Crystal & System & Functional & Remark & Result \\
\hline
pristine Ni(111) & ordered monolayer of the phosphonic acid C8H19O3P (R-PO(OH)2 → RPO3H* + ½ H2, R = octyl) & BEEF-vdW on rev-vdW-DF2 geometries & not checked against measurements; a small difference, which magnifies errors & reaction energy per added molecule (on going from 3.21 to 3.85 per nm², negative if favourable) -0.6 eV; reaction energy per added molecule (on going from 3.85 to 4.81 per nm², negative if favourable) -2.4 eV \\
O dangling bond (backed by two Al) with F in place of the O near the interface of amorphous Al2O3 on monolayer WSe2 & depth in a-Al2O3 = 1.3 Å, relative to interface 1 & HSE06+D3(BJ) & one site in one model; the defect moves or rebonds away from this site; not checked against measurements & passivation reaction energy (negative if exothermic) exchanging atoms with F2 molecules and O2 molecules (Fermi level at mid-gap of monolayer WSe2) -0.88 eV \\
the gas-phase ligand exchange TaH2F3 + BH3 → TaH3F2 + BH2F & - & ωB97M-V//ωB97X-D3(BJ) & not checked against measurements & reaction enthalpy at 298 K 18.1 kJ/mol; Gibbs energy of reaction at 100 °C and 1 bar 12.4 kJ/mol; Gibbs energy of reaction at 200 °C and 1 bar 10.9 kJ/mol; Gibbs energy of reaction at 300 °C and 1 bar 9.5 kJ/mol; Gibbs energy of reaction at 400 °C and 1 bar 8.1 kJ/mol \\
the gas-phase reaction H2O + SiCl(OSiH3)3 → HCl + Si(OH)(OSiH3)3 & second reactant: a molecular model of a chloride; surface modeled: silica & transition-state theory with Eckart tunneling on PBE0-D3(BJ)//ωB97X-D3(BJ) & not checked against measurements & log10 of the rate constant in cm³ molecule⁻¹ s⁻¹ (100 °C, high-pressure limit) -24.9; log10 of the rate constant in cm³ molecule⁻¹ s⁻¹ (200 °C, high-pressure limit) -22.7; log10 of the rate constant in cm³ molecule⁻¹ s⁻¹ (300 °C, high-pressure limit) -21.1; log10 of the rate constant in cm³ molecule⁻¹ s⁻¹ (400 °C, high-pressure limit) -20.0 \\
gaseous Mo(CH3O)CpCl2 & - & PW6B95-D3(BJ)//ωB97X-D3(BJ) & - & energy of the singlet relative to the triplet 13.4 kJ/mol \\
a Si dangling bond (backed by one Ge, one O and one Si) near the interface of HfO2/SiO2 on Si0.5Ge0.5(001) strained to Si & 0.7 Å into the Si0.5Ge0.5 from interface 1, the upper (001) face of Si0.5Ge0.5 against SiO2, total charge 0, reaction: Si-H → H in one of that atom's back bonds & r2SCAN meta-GGA & one path at one site in one model; the end is hardly a minimum; only H's modes are counted, with one too many at the saddle; the same calculation in HSE06 missed its lab check & zero-point correction to the forward barrier (with hydrogen) -0.042 eV; zero-point correction to the forward barrier (with deuterium) -0.029 eV; zero-point correction to the reverse barrier (with hydrogen) -0.011 eV; zero-point correction to the reverse barrier (with deuterium) -0.008 eV; zero-point correction to the reaction energy (with hydrogen) -0.030 eV; zero-point correction to the reaction energy (with deuterium) -0.021 eV \\
single-layer PtS2 stacked on polar single-layer CuGaP2Se6 & √3×√3 PtS2 on the Cu-free side of the 1×1 polar layer, rotated 30°, polar layer strained to match and polarized away from the interface & HSE06 on r2SCAN+rVV10 geometries & not checked against measurements; the polarity is only the starting one, as the polar layer doesn't keep both & valence band offset (PtS2's edge minus the polar layer's) -1.162 eV; valence band edge of PtS2 relative to the vacuum below the polar layer -6.653 eV; conduction band offset (PtS2's edge minus the polar layer's) -0.191 eV; conduction band edge of PtS2 relative to the vacuum below the polar layer -4.093 eV \\
β-Si3N4 & pair made of Ti substituting for Si and B substituting for Si (TiSi–BSi), ground-state structure at each charge state q & HSE06 hybrid DFT & the supercell may bias an open shell's anisotropy; not checked against measurements & lowest principal value of the elastic dipole (positive if it expands the crystal) (charge 0) -3.7 eV; middle principal value of the elastic dipole (positive if it expands the crystal) (charge 0) -2.9 eV; highest principal value of the elastic dipole (positive if it expands the crystal) (charge 0) 4.5 eV \\
rock-salt MgO with 2 Al and 2 Li on Mg sites in a 16-formula-unit supercell & most favorable arrangement found, cell and ions relaxed, space group P4/mmm, referred to pseudo-cubic axes a ≤ b ≤ c & PBEsol on r2SCAN+rVV10 geometries & not checked against measurements & mean Born effective charge of Mg along a 1.94 e; mean Born effective charge of Mg along b 1.96 e; mean Born effective charge of Mg along c 1.96 e; mean Born effective charge of Li along a 1.05 e; mean Born effective charge of Li along b 1.13 e; mean Born effective charge of Li along c 1.13 e \\
amorphous In-Ga-Zn oxide (In:Ga:Zn = 10:1:1) & In atom (bonded to 5 O; 2.62 Å from the defect) at interstitial H (charge -1; as H on metal; nearest metals In at 1.8 Å, In at 2.6 Å, In at 2.9 Å, In at 3.0 Å and In at 3.1 Å) & HSE06 on r2SCAN geometries & such values missed their lab check, which had only other elements; a learned potential made the glass; the structure isn't a minimum in HSE06; usually not the lowest form at this charge & quadrupole coupling C_Q of ¹¹⁵In -170 MHz \\
α-cristobalite SiO2(101) with 4.9 single silanols per nm² & band of the Si-O stretch of OH bonded to Si (mixed with the bend of OH bonded to Si; motion of the slab's own bonds; 5 modes per cell) at the reacting site before the step Hf-O-H* + AlMe3 → Hf-O-AlMe2* + CH4 (earlier: HfCl4 binds at O-H and loses Cl as HCl, then H2O replaces the grafted group's Cl with OH, releasing HCl (three times)), 1.6 nm² cell & r2SCAN+rVV10 & - & mean length of the stretching bonds 1.622 Å; Cartesian force constant between the bond's two atoms (along the bond) 27.3 eV/Å²; share of the named motion in the band 61 % \\
clean (-111) facet of monoclinic HfO2 & reaction WF6 → WF5* + F* (dissociative adsorption), surface supercell of 1.31 nm² & transition-state theory on ωB97M-V//r2SCAN+rVV10 & r2SCAN+rVV10 missed its lab check on barriers & log10 of the rate constant of crossing the barrier in s⁻¹ (from the adsorbed state, 100 °C) 9.0; log10 of the rate constant of crossing the barrier in s⁻¹ (from the adsorbed state, 200 °C) 9.8; log10 of the rate constant of crossing the barrier in s⁻¹ (from the adsorbed state, 300 °C) 10.3; log10 of the rate constant of crossing the barrier in s⁻¹ (from the adsorbed state, 400 °C) 10.7 \\